Task: estimate the r²SCAN + one-dimensional multiphonon theory with HSE06 coupling result for the tin-vacancy pair (SnHf–VO) in monoclinic hafnium oxide (on O bonded to 3 Hf at 2.08 Å on average, magnetization 1 μB per cell at charge -1 and 0 μB per cell at charge -2) (remark: such values missed their lab check badly, and real capture can be far faster).
Answer: σ$_n$ (direct multiphonon, 300 K, q = -1) 1.2e-17 cm²

Task: estimate the LAK on r²SCAN geometries result for an In atom (neighbours O at 2.07, 2.08, 2.15, 2.18 and 2.36 Å; nearest metal Zn at 3.04 Å; 2.5 Å from the defect) at an O vacancy (charge +1; the missing O was bonded to 2 In and 1 Zn; nearest metals In at 2.0 Å, In at 2.5 Å, Zn at 2.7 Å, Ga at 3.3 Å and In at 3.6 Å) in amorphous InGaZnO4 of low density (4.75 g/cm³) (remark: not checked against measurements; a learned potential made the glass; the isotropic part lacks core polarization; this form is never the stable one in HSE06).
Answer: Fermi contact term for ¹¹⁵In -9.7 MHz, smallest-magnitude principal value of the ¹¹⁵In hyperfine tensor -3.1 MHz, principal hyperfine parameter A$_{ii}$ of ¹¹⁵In (second largest in magnitude) -12.5 MHz and A$_{max}$(¹¹⁵In) (hyperfine principal value of largest magnitude) -13.6 MHz

Task: estimate the HSE06-D3(BJ)//r²SCAN+rVV10 with a CCSD(T) cluster correction result for the etch step (*NH)SiF3 + HF(g) + H2O(g) → *NH2 + H2O(g) + SiF4(g) (HF breaking the last Si-N back bond, with H2O as the proton's relay) on hydroxylated (101) face of α-cristobalite (SiO$_2$) bearing 4.9 Q³ silanols per nm² (supercell cross-section 1.63 nm²) (remark: not checked against measurements).
Answer: co-adsorption energy of the two reactant molecules (negative if bound) -1.17 eV, ΔE (separated reactants → separated products) -0.62 eV, E(adsorbed products) − E(separated reactants) -1.30 eV and energy required to desorb both gaseous products 0.68 eV

Q: What does rev-vdW-DF2 give for the reaction Al(CH3)2Cl* → Al(CH3)2* + Cl* on Al-terminated RuAl(100) (remark: this method missed its lab check)?
A: The barrier height from the adsorbed reactant to the transition state is 0.54 eV and the energy of the activated complex relative to the reactant in the gas phase is -1.24 eV.

Task: estimate the optB88-vdW//rev-vdW-DF2 result for Ru(CH$_2$C(CH)CH$_2$)(CO)$_3$(ads) → Ru(CO)$_3$(ads) + CH$_2$C(CH)CH$_2$(ads) on Ru(0001) (remark: the same calculation in rev-vdW-DF2 missed its lab check; a ligand is bound by another atom than usual; only an estimate, as no saddle converged).
Answer: barrier height from the adsorbed reactant to the transition state 0.41 eV

Task: estimate the r²SCAN result for $\mathrm{Mn_{i}}$ migration in β-silicon nitride (path: the lowest for long-range travel along one line, charge 0) (remark: the supercell may bias an open shell's anisotropy; a doubtful electronic state; not checked against measurements).
Answer: rate of change of the diffusion barrier with equibiaxial tensile strain in the (001) plane -61 meV/%, min. dE_m/dε over orientations (uniaxial stress ∥ [100], tensile ε > 0) -53 meV/% and max. dE_m/dε over orientations (uniaxial stress ∥ [100], tensile ε > 0) 5 meV/%

Q: What does r²SCAN give for the Ta-terminated rock-salt TaN(111) / CsCl-type NiAl(110) junction (bottom-to-top order, 11:8 surface-cell match, maximum strain 1.8%, 8° twist between close-packed rows of successive crystals) (remark: this method missed its lab check; an idealized interface)?
A: The work of adhesion between TaN (bottom) and NiAl (top) is 4.06 J/m^2.

Task: estimate the r²SCAN result for Si (Fd-3m) (in tension along [110], other stresses relaxed).
Answer: separation of the neighboring silicon atoms pulled apart most under tensile loading to 12.5% strain 2.481 Å, separation of the neighboring silicon atoms pulled apart most under tensile loading to 15% strain 2.506 Å, separation of the neighboring silicon atoms pulled apart most under tensile loading to 17.5% strain 2.532 Å, separation of the neighboring silicon atoms pulled apart most under tensile loading to 20% strain 2.558 Å, separation of the neighboring silicon atoms pulled apart most under tensile loading to 22.5% strain 2.582 Å and separation of the neighboring silicon atoms pulled apart most under tensile loading to 25% strain 2.604 Å

Task: estimate the HSE06 result for polar orthorhombic (Pca21) HfO2 with Ni on 9.38% of the cation sites and compensating vacancies on 4.69% of the O sites (stress-free, one quasi-random Hf29Ni3O61 cell).
Answer: mean static dielectric constant at fixed strain 20.7, static dielectric constant for E ∥ a (long axis), clamped cell 17.9, static relative permittivity ε$_r$ along the b axis at constant strain 21.5 and ε$_{33}$^S (static, polar axis c) 22.6

Q: What does r²SCAN+rVV10//rev-vdW-DF2 give for the reaction AlH3(N(CH3)3)* → AlH3* + N(CH3)3* on Al/Ni-terminated NiAl(110) precovered with 6.4 Cl per nm² (0.94 nm² cell) (remark: the same calculation in rev-vdW-DF2 missed its lab check on clean surfaces' barriers; the search may have missed a lower arrangement of the layer; only an estimate, as no saddle converged)?
A: The energy of the activated complex relative to the reactant in the gas phase is -1.40 eV.

Q: What does ωB97X-D3(BJ) give for gaseous MoF5(NHtBu)⁻ (doublet, anion of: (tert-butylamido)pentafluoromolybdenum)?
A: The net Hirshfeld charge on the Mo atom is 0.84 e, the lowest Hirshfeld partial charge on any F atom is -0.38 e, the most positive stockholder (Hirshfeld) charge of any F atom is -0.30 e, the Hirshfeld charge on the tert-butylamido ligand is -0.24 e, the Hirshfeld spin density on Mo is 0.83 and the least positive Hirshfeld spin population of any fluorine atom is 0.00.

Q: What does RPBE//rev-vdW-DF2 give for Al(CH$_3$)F* → AlF* + CH$_3$* on Mo(321) (remark: this method puts whole depositions too far uphill)?
A: The reaction energy with each species adsorbed separately is -0.62 eV.